DFT results

Calculations on the ligand transfer F* + HfCl4 → Cl* + HfFCl3, which hands Cl to a top Zn atom (originally bonded to 4 F and 1 O) on fluorinated wurtzite ZnO (10-10) surface with an F coverage of 11.9 nm⁻² (1.34 nm² cell) with r²SCAN+rVV10 (remark: the surface is metastable, as it has a lower form) yield a zero-point correction to the adsorption energy before reaction of 0.03 eV and a zero-point energy correction to the reaction energy, from separated reactants to separated products of 0.00 eV.
With r²SCAN+rVV10, we obtain for the reaction O-H* + AlMe2Cl → O-AlMe2* + HCl (first ligand exchange) on hydroxylated α-Al2O3(0001), with 15.3 bridging OH per nm² (1.37 nm² cell) a zero-point energy correction to the adsorption energy before reaction of 0.08 eV and a zero-point energy correction to the reaction energy (separated reactants to separated products) of -0.10 eV.
Calculations on the ligand transfer F* + CCl4 → Cl* + CFCl3, which hands Cl to a top Si atom (originally bonded to 3 O and 1 F) on amorphous-phase SiO2, θ(F) = 4.1 nm⁻² (1.45 nm² cell) with r²SCAN+rVV10 (remark: one patch of a glass that a learned potential made; the surface is metastable, as it has a lower form) yield a zero-point correction to the adsorption energy before reaction of 0.02 eV and a zero-point energy correction to the reaction energy, from separated reactants to separated products of 0.01 eV.
With r²SCAN+rVV10, we obtain for the ligand transfer Cl* + HBr → Br* + HCl, which hands Br to a top Ni atom (originally bonded to 5 Cl) on NiCl2 (10-14) (1.44 nm² cell) a zero-point correction to the adsorption energy before reaction of 0.04 eV and a zero-point energy correction to the reaction energy, from separated reactants to separated products of 0.01 eV.
With r²SCAN+rVV10, we obtain for the reaction O-Ti(NMe2)3* + H2O → O-Ti(NMe2)2(OH)* + HNMe2 (co-reactant's ligand exchange; following O-H* + Ti(NMe2)4 → O-Ti(NMe2)3* + HNMe2; the grafted Ti is bonded to two O and one OH of the surface) on OH-terminated amorphous Ta2O5 (4.7 OH/nm²) (1.27 nm² cell) (remark: one patch of a glass that a learned potential made) a zero-point energy correction to the adsorption energy before reaction of 0.11 eV.
With r²SCAN+rVV10, we obtain for the etch step CF4(g) → CF3 (on 1 O and 1 Ti) + F (on 1 Ti), with the surface's Ti-O parted (CF4 breaking its C-F bond) on bare anatase TiO2(001) (1.28 nm² cell) (remark: the surface is metastable, as it has a lower form) a zero-point correction to the adsorption energy before reaction of 0.02 eV and a zero-point energy correction to the reaction energy, from separated reactants to product of 0.03 eV.
Calculations on the reaction WF6 → WF5* + F* (dissociative adsorption) on bare Ti(0001) surface (1.19 nm² cell) with r²SCAN+rVV10 (remark: may bind too weakly, as it quenches the slab's magnetism in r2SCAN+rVV10; r2SCAN+rVV10's magnetism here may be an artefact) yield a zero-point energy correction to the adsorption energy before reaction of -0.04 eV.
Calculations on the reaction Al-N-H* + SiH2I2 → Al-N-SiH2I* + HI (next cycle's ligand exchange; following N-H* + AlMe3 → N-AlMe2* + CH4 and then N-AlMe2* + NH3 → N-AlMe(NH2)* + CH4 and then N-AlMe(NH2)* + NH3 → N-Al(NH2)2* + CH4; the grafted Al is bonded to one N and two NH2 of the surface) on (0001) surface of β-Si3N4 covered with NH2 (6.0 nm⁻²) and NH (6.0 nm⁻²) (1.50 nm² cell) with r²SCAN+rVV10 yield a zero-point energy correction to the adsorption energy before reaction of 0.07 eV and a zero-point energy correction to the reaction energy (separated reactants to separated products) of -0.12 eV.
With r²SCAN+rVV10, we obtain for the ligand transfer O* + SO2Cl2 → O-SO2Cl* + Cl*, which hands Cl to a top Y atom (originally bonded to 5 O) on bare bixbyite Y2O3(111) (1.94 nm² cell) a zero-point correction to the adsorption energy before reaction of 0.04 eV and a zero-point energy correction to the reaction energy, from separated reactants to product of 0.06 eV.
Calculations on the ligand transfer F* + HCOOH → HCOO* + HF, which hands HCOO to a top La atom (originally bonded to 9 F) on LaF3(0001) (1.33 nm² cell) with r²SCAN+rVV10 yield a zero-point correction to the adsorption energy before reaction of 0.05 eV and a zero-point energy correction to the reaction energy, from separated reactants to separated products of -0.07 eV.
With r²SCAN+rVV10, we obtain for the ligand transfer F* + NbCl5 → Cl* + NbFCl4, which hands Cl to a top Al atom (originally bonded to 5 F) on α-AlF3(01-12) (CN = 5 site) (1.92 nm² cell) a zero-point correction to the adsorption energy before reaction of 0.03 eV.
With r²SCAN+rVV10, we obtain for the reaction O-H* + ZnEt2 → O-ZnEt* + C2H6 (first ligand exchange) on hydroxylated monoclinic ZrO2(-111), with 4.5 bridging OH per nm² (1.33 nm² cell) (remark: includes a rearrangement of the surface) a zero-point energy correction to the adsorption energy before reaction of -0.02 eV.
With r²SCAN+rVV10, we obtain for the reaction CCl4(g) → CCl3* + Cl* (dissociative adsorption) at the two atoms of one dimer (bare As and bare As) on clean GaAs(001)-c(4×4)β (the dimer is the middle one of its block, 1.28 nm² cell) a zero-point energy correction to the adsorption energy before reaction of 0.01 eV and a zero-point energy correction to the reaction energy from the separated reactants to the product of 0.00 eV.
With r²SCAN+rVV10, we obtain for the etch step SOCl2(g) → Cl (on 1 Si) + SOCl (on 1 Si) (SOCl2 breaking its S-Cl bond) on Si(111)-(2×2) adatom and rest-atom structure, clean (1.54 nm² cell) a zero-point correction to the adsorption energy before reaction of 0.01 eV and a zero-point energy correction to the reaction energy, from separated reactants to product of 0.02 eV.
With r²SCAN+rVV10, we obtain for the ligand transfer F* + Zn(C2H5)2 → C2H5* + ZnF(C2H5), which hands C2H5 to a top Zr atom (originally bonded to 6 F) on (100) surface of β-ZrF4 (1.54 nm² cell) a zero-point correction to the adsorption energy before reaction of 0.05 eV and a zero-point energy correction to the reaction energy, from separated reactants to separated products of -0.01 eV.
Calculations on the reaction CCTBA → CO* + C11H10Co2O5* (dissociative adsorption) on bare Mo(110) surface (1.12 nm² cell) with r²SCAN+rVV10 yield a zero-point energy correction to the adsorption energy before reaction of -0.13 eV and a zero-point energy correction to the reaction energy from the separated reactants to the product of -0.13 eV.